DFT results

Crystal & Method & Remark & Result \\
\hline
amorphous H38Si28C27N7 at 2.409 g/cm³ & r2SCAN+rVV10 & a learned potential made the glass & modulus of elasticity in tension 181 GPa; bond length averaged over all bonds 1.850 Å; energy of formation -0.142 eV per atom; mean normal stress (positive in compression) 5.2 GPa \\
amorphous Si49Y30Al21 oxynitride with 32% N & r²SCAN & a learned potential made the glass & zero-frequency dielectric constant 10.7 \\
Se-Ge-Sb glass (18 at.% Ge and 8 at.% Sb, balance Se) & r2SCAN with HSE06's shift & a learned potential made the glass; this method failed a lab check: Tauc gap, between like materials & theoretical Tauc bandgap E$_g$ 1.73 eV \\
SiCaON glass (34.7 at.% Si, 2.2 at.% Ca, 46.1 at.% O and 17 at.% N) & r2SCAN with HSE06's shift & a learned potential made the glass & theoretical Tauc bandgap E$_g$ 5.54 eV; refractive index at 633 nm 1.617 \\
amorphous La64Nb36 oxide & r2SCAN+rVV10 & a learned potential made the glass & mass density 5.790 g/cm^3; modulus of elasticity in tension 79.9 GPa; mean coordination of the cations 6.62; bond length averaged over all bonds 2.337 Å; energy of formation -3.47 eV per atom \\
silicon boron oxide glass (Si$_{0.76}$B$_{0.24}$O$_{1.88}$) & r2SCAN+rVV10 & a learned potential made the glass & mass density 2.165 g/cm^3; modulus of elasticity in tension 59.4 GPa; mean coordination of the cations 3.76; bond length averaged over all bonds 1.573 Å; energy of formation -2.87 eV per atom \\
titanium bismuth oxide glass (Ti$_{0.79}$Bi$_{0.21}$O$_{1.895}$) & r2SCAN with HSE06's shift & a learned potential made the glass & theoretical Tauc bandgap E$_g$ 3.66 eV; refractive index at 633 nm 2.493 \\
S-Ge-Te-As glass (25 at.% Ge, 25 at.% Te and 5 at.% As, balance S) & r²SCAN & a learned potential made the glass & zero-frequency dielectric constant 10.5 \\
Te-Ga-Sb glass (12 at.% Ga and 7 at.% Sb, balance Te) & r2SCAN with HSE06's shift & a learned potential made the glass & refractive index at 1550 nm 4.639 \\
amorphous Ti74Bi26 oxide & r2SCAN with HSE06's shift & a learned potential made the glass & theoretical Tauc bandgap E$_g$ 3.67 eV; refractive index at 633 nm 2.424 \\
titanium niobium lead oxide glass (Ti$_{0.8}$Nb$_{0.12}$Pb$_{0.08}$O$_{1.98}$) & r2SCAN+rVV10 & a learned potential made the glass & mass density 4.520 g/cm^3; modulus of elasticity in tension 104 GPa; mean coordination of the cations 5.76; bond length averaged over all bonds 2.007 Å; energy of formation -3.13 eV per atom \\
amorphous P10Se80Te10 & r2SCAN with HSE06's shift & a learned potential made the glass & refractive index at 1550 nm 2.931 \\